Calculated properties

| compound | symmetry | functional | result |
|---|---|---|---|
| LiF<sub>2</sub>H | P6<sub>3</sub>/mmc, No. 194 | hybrid DFT (HSE06) | a-axis lattice constant 2.985 Å; lattice parameter c 8.747 Å |
| Zr<sub>4</sub>CN | I4<sub>1</sub>md, No. 109 | DFT (r2SCAN) | a-axis lattice constant 7.717 Å; lattice parameter c 6.710 Å; ρ 6.499 g cm⁻³; avg. NN distance r<sub>NN</sub> 2.276 Å; separation of the closest pair of atoms 2.259 Å |